We ran optB88-vdW//rev-vdW-DF2 on the overall reaction MoO₂Cl₂(g) + 10 SiHCl₃(g) = MoSi₂(s) + 8 SiCl₄(g) + 3 H₂(g) + 2 H₂O(g) (remark: this method missed its lab check, putting depositions too far uphill) and found that its E_elec(products) − E_elec(reactants) is -1.63 eV, its reaction free energy at 200 °C with each gas at 1 bar is -1.68 eV, its reaction free energy at 300 °C with each gas at 1 bar is -1.73 eV and its reaction free energy at 400 °C with each gas at 1 bar is -1.77 eV.